First-principles data

A Nb substitutional on vanadium in intermetallic VMo (space group Pm-3m, #221) (1 in 16) was studied in PBEsol, where its substitution energy equals 0.2 eV.